Calculated properties

compound & space group & case & functional & remark & result \\
\hline
TiCoPtAl & R3m & substitutional Sc on the Ti site, 1 in 8 & HSE06 & doubtful & total magnetization of the cell 0.249 μ_B; maximum local spin moment 1.836 μ_B \\
hexagonal perovskite Ba$_{5}$Ta$_{4}$O$_{15}$ & - & substitutional Gd on the Ba site (site 1 of 3), 1 in 5 & r²SCAN & doubtful & total magnetization of the cell 6.75 μ_B; maximum local spin moment 6.851 μ_B \\
LiScTl$_{2}$F$_{6}$ & Fm-3m & neutral vacancy on the Sc sublattice, 40-atom cell & r²SCAN & - & total magnetization of the cell 1 μ_B; maximum local spin moment 0.235 μ_B \\
Fe2CoPt & I-4m2 & neutral Fe-on-Pt antisite, 36-atom cell & r2SCAN+rVV10 & doubtful & total magnetization of the cell 76.58 μ_B \\
P$_{2}$WO$_{8}$ & - & substitutional Si on the P site in a sheet, 1 in 6 & HLE17 & - & total magnetization of the cell 1 μ_B; maximum local spin moment 0.697 μ_B \\
LiHFeAsO$_{5}$ & P-1 & substitutional N on the O site (site 4 of 5), 1 in 20 & r2SCAN+rVV10 & not the ground state & total magnetization of the cell 19 μ_B; maximum local spin moment 4.129 μ_B \\
ordered Hf$_{0.8}$Zr$_{0.2}$S$_{0.8}$Se$_{1.2}$ & - & substitutional Sb on the Se site (site 4 of 6) in a sheet, 16.7% Sb & r2SCAN+rVV10 & doubtful & total magnetization of the cell 0.254 μ_B; maximum local spin moment 0.073 μ_B \\
Ba$_{4}$BiI$_{5}$ & Immm & neutral vacancy on the Ba sublattice (7-fold site), 30-atom cell & TASK & - & total magnetization of the cell 1.958 μ_B; maximum local spin moment 0.399 μ_B \\
In3Al3PSb5 & P3m1 & neutral Sb-on-In antisite (next to 4 Sb), 36-atom cell & LAK & doubtful & total magnetization of the cell 0.125 μ_B; maximum local spin moment 0.031 μ_B \\
Rb$_{2}$NaScBr$_{6}$ & I4/m & substitutional S on the Br site (2-fold site), 1 in 30 & r2SCAN+rVV10 & - & total magnetization of the cell 1 μ_B; maximum local spin moment 0.613 μ_B \\
rutile GeO2 & P42/mnm & V substituting for Ge, 1 in 8 & LDA+U & - & total magnetization of the cell 1 μ_B; maximum local spin moment 0.979 μ_B \\
CaLa2O4 & Fd-3m & neutral Ca vacancy, 28-atom cell & r²SCAN & - & total magnetization of the cell 2 μ_B; maximum local spin moment 0.149 μ_B \\
MnPt$_{7}$ & I4/mmm & neutral vacancy on the Pt sublattice (site 1 of 3), 32-atom cell & HSE03 & doubtful & total magnetization of the cell 3.907 μ_B \\
K2S2O5 & P21/m & neutral K vacancy (site 2 of 2), 36-atom cell & r2SCAN+D4 & - & total magnetization of the cell 1 μ_B; maximum local spin moment 0.062 μ_B \\
Co$_{5}$NiSe$_{8}$ & I-4m2 & neutral vacancy on the Se sublattice (next to 4 Co), 28-atom cell & r2SCAN+rVV10 & doubtful: the cells may be in different spin or electronic states, so their differences needn't come from the stated change & total magnetization of the cell 3.943 μ_B \\
CoAsO$_{4}$ & Pnc2 & substitutional Sn on the As site, 1 in 4 & GGA-PBEsol & - & total magnetization of the cell 1 μ_B; maximum local spin moment 0.296 μ_B \\
H$_{4}$MnPO$_{5}$F & P-1 & neutral vacancy on the H sublattice (site 3 of 4), 24-atom cell & r2SCAN+rVV10 & - & total magnetization of the cell 9 μ_B; maximum local spin moment 4.391 μ_B \\
Be$_{2}$BO$_{3}$F & R-3c & substitutional N on the O site, 1 in 18 & GGA-PBEsol & - & total magnetization of the cell 1 μ_B; maximum local spin moment 0.465 μ_B \\
NaSc2BiO6 & R3 & neutral Na-on-Bi antisite, 40-atom cell & r²SCAN & - & total magnetization of the cell 4 μ_B; maximum local spin moment 0.809 μ_B \\
MgHgZnS3 & P3m1 & In substituting for Hg (site 2 of 2), 1 in 8 & mBEEF & doubtful: the moment doesn't fit the electron count, so bands are partly filled on this k-mesh & total magnetization of the cell 0.721 μ_B; maximum local spin moment 0.056 μ_B \\
MgS & P4$_{2}$/mnm & substitutional P on the S site, 1 in 16 & r2SCAN+SOC & - & total magnetization of the cell 1 μ_B; maximum local spin moment 0.336 μ_B; maximum on-site orbital magnetic moment (absolute value) 0.004 μ_B \\
In$_{2}$Ga$_{4}$PSb$_{5}$ & P3m1 & substitutional Sn on the Sb site (site 2 of 5), 5% Sn & r²SCAN & doubtful & total magnetization of the cell 0.459 μ_B; maximum local spin moment 0.027 μ_B \\
post-perovskite MgGeO$_{3}$ & Cmcm & substitutional In on the Ge site, 16.7% In & r2SCAN+D3(BJ) & - & total magnetization of the cell 1 μ_B; maximum local spin moment 0.177 μ_B \\
HfCl$_{2}$Br$_{2}$ & P2/c & substitutional Bi on the Hf site, 1 in 6 & optB88-vdW & doubtful: the moment doesn't fit the electron count, so bands are partly filled on this k-mesh & total magnetization of the cell 0.614 μ_B; maximum local spin moment 0.111 μ_B \\